Computed values

* Y2Cu4SnGe3 (space group C222), Pt substituting for Cu (site 3 of 3), 1 in 12: N12 N(E) within ~0.4 eV of EF 0.328 states/eV per atom
* AlW₆Mo (space group C2/m): HISS calculated energy gap 0.0 eV
* Zr2Ta3C5 (space group I4/mmm): optB86b-vdW N(E) within ~0.2 eV of EF 0.311 states/eV per atom
* MnMg₄STe₄ (space group I4̄), (100) slab, 14.7 Å film: DFT-PBEsol net magnetic moment μ 0.5 μ_B/atom
* MoNb₅Ti₂ (space group I4/mmm), (100) slab, 11.4 Å film: DFT-PBEsol calculated energy gap 0.0 eV
* 1T-SnSe₂, Hf-for-Sn substitution, 16.7% Hf: TASK calculated widest gap in the density of states around EF 1.049 eV, calculated energy of the lowest unoccupied state relative to the highest occupied state 1.049 eV [experimental value: undoped SnSe2 (CdI2 type (C6), P-3m1): band gap 1.0 eV (indirect)]
* In₂Cu₂AgNi (space group P3m1), Au-for-Ag substitution, 1 in 6: DFT-PBEsol substitutional energy -0.3 eV
* WSi₂C₃ (space group Imm2): DFT (r2SCAN) calculated energy gap 0.0 eV
* WMoS2Te2, neutral S vacancy (next to 2 Mo and 1 W) in a sheet, 36-atom cell: DFT (LDA) (remark: doubtful) CBM depth below vacuum 3.8 eV
* Al₅Ni₃Pt₂ (space group P2/m), (110) slab, 8.2 Å film: hybrid DFT (HSE06) calculated energy gap 0.0 eV
* Sc2MoAl3 (space group R-3m), neutral Sc-on-Al antisite, 24-atom cell: DFT (r2SCAN) N(E) within ~0.4 eV of EF 0.759 states/eV per atom
* GaIn₆NAs₆ (space group Cm), neutral In antisite on the As site (site 3 of 6), 42-atom cell: DFT-PBEsol (remark: doubtful) net spin magnetisation per cell 0.444 μB, largest local magnetic moment (spin contribution) 0.050 μB
* ScAg2Zn (space group Cmcm): PET-OMat-S (machine-learned potential) atomic volume 18 Å^3/atom
* AlPtU (space group P6̄2m), (101̄0) slab, 5.9 Å film: DFT (LDA) net magnetic moment μ 0.8 μ_B/atom
* VMgSiO₅ (space group Cc), neutral Si antisite on the vanadium site, 32-atom cell: DFT (r2SCAN) net spin magnetisation per cell 3 μB, largest local magnetic moment (spin contribution) 0.831 μB
* Hf2V3Fe (space group P63/mmc): DFT-PBEsol lowest Γ-point phonon frequency excluding acoustic modes (imaginary reported as negative) 77.19 cm-1
* PdRh₂Ti₃ (space group P4/mmm), (110) slab, 6.1 Å film: DFT (r2SCAN) surface energy σ 1.9 J/m^2
* Sc₃GeTe₂ (space group Fddd), (001) slab, 18.0 Å film: HISS work function Φ 3.6 eV
* GaNi₂V (space group I4/mmm): MS-B86bl N(E) within ~0.4 eV of EF 0.853 states/eV per atom
* Ga₃In₄N₇ (space group Cm), As-for-N substitution (site 6 of 7), 1 in 21: mBEEF (remark: doubtful: it includes the strain energy of another functional's geometry) substitutional energy 1.8 eV
* GaAlPAs (space group I4̄m2): GFN1-xTB (tight binding) atomic volume 18 Å^3/atom
* Ge₂Si₅C (space group Cm), (010) slab, 3.7 Å film: r2SCAN+D3(BJ)+SOC (remark: doubtful: it includes the strain energy of another functional's geometry) surface energy σ 1.1 J/m^2
* Sc₆Y₂Sb₇As (space group Imm2): DFT-PBEsol calculated energy gap 0.0 eV
* Ba3MnSb2O6 (space group P-3), Cs substituting for Ba (9-fold site), 1 in 9: DFT-PBEsol N(E) within ~0.4 eV of EF 0.210 states/eV per atom, spin polarization near the Fermi level 5.26 %, net spin magnetisation per cell 12.79 μB, largest local magnetic moment (spin contribution) 3.908 μB
* TiIr4Zn2Ga (space group P4/mmm), neutral Ga vacancy, 32-atom cell, from the pure elements: SG4 (remark: doubtful: it includes the strain energy of another functional's geometry) formation energy 4.0 eV
* RuNb₂B₂ (space group P4/mnc), C-for-B substitution, 1 in 16: hybrid DFT (HSE06) substitutional energy 1.6 eV
* SnGe₉Si₂ (space group P4̄m2), Sb-for-Sn substitution, 1 in 4: hybrid DFT (HSE06) (remark: doubtful: it includes the strain energy of another functional's geometry) substitutional energy 0.8 eV
* 4H-SnS₂ (space group P6₃mc), Te-for-S substitution (site 2 of 2), 1 in 16: r2SCAN+D3(BJ) unit cell dimension a 3.686 angstrom, c-axis lattice parameter 12.16 angstrom, mean dopant–neighbour distance over the 3 closest atoms 2.845 angstrom, relative change in mean atomic volume 3.535 %
* BiAs2S4 (space group P1), Ge substituting for Bi (site 1 of 2), 1 in 4: PBEsol+D3(BJ) net spin magnetisation per cell 1 μB, largest local magnetic moment (spin contribution) 0.123 μB
* RhSr₂BaO₅ (space group Immm), (010) slab, 11.9 Å film: r2SCAN+D3(BJ)-ATM work function Φ 3.9 eV
* LaRh2B2N (space group I4/mmm), S substituting for N, 1 in 5: hybrid DFT (HSE06) N(E) within ~0.4 eV of EF 0.126 states/eV per atom
* Mg2Pb2Se3Te (space group P1), neutral Se interstitial, 32-atom cell: DFT (r2SCAN) maximum displacement of a host atom from its unrelaxed position 1.154 angstrom